1. PtRuGeSi (P21), on the lattice of PtNiGeSi: r2SCAN electronic density of states near the Fermi level (within about 0.2 eV) 0.286 states/eV per atom
2. PbSi$_4$C$_3$Ge$_2$ (P3m1, No. 156): rev-vdW-DF2 electronic density of states near the Fermi level (within about 0.2 eV) 0.152 states/eV per atom
3. CoPt$_2$NiV$_4$ (Pm, No. 6): LDA electronic density of states near the Fermi level (within about 0.2 eV) 1.308 states/eV per atom, largest on-site spin moment 0.001 Bohr magnetons
4. Hf4Al2CN (P-3m1), -1.6% biaxial strain in the (0001) plane: PW91 electronic density of states near the Fermi level (within about 0.2 eV) 0.350 states/eV per atom